Simulation summary

We ran LAK on fluorite TbO2 (space group Fm-3m, No. 225) and found that its magnetization M is 2.32 μB per atom.